First-principles data

- cubic BiTe in Fm-3m, cubic: SCAN computed band gap 0.0 eV
- HfTaS2Se2, 2D sheet, +2.4% biaxial strain in its plane: r2SCAN computed band gap 0.0 eV
- Ba2ZnBi2 in Ibam: MN12-SX computed band gap 0.7 eV
- FeCu2Al4 in I4/mmm: PBEsol+DMFT largest persistent d-electron local moment in the paramagnet 0.477 Bohr magnetons, max. instantaneous d moment 1.651 Bohr magnetons, quasiparticle mass enhancement 1.390
- KRb3Li4Te4 in P-1: PBEsol E − E(I4mm ordering) -0.265 meV/atom
- trigonal Hf10Al6N in P-31m, trigonal, on the lattice of Hf10Ga6N: MS-B86bl density of states within about 0.4 eV of the Fermi energy 0.709 states/eV per atom
- trigonal Y2InGaC2O2 in P3m1, trigonal: r2SCAN effective mass of electrons 0.65 m₀
- rhombohedral Zr4NbCN4 in R3m, rhombohedral, +3.6% biaxial strain in the (0001) plane: PET-MAD-S 1.6 (machine-learned potential) E_strain 38.66 meV/atom, average in-plane stress (tensile positive) 14.35 GPa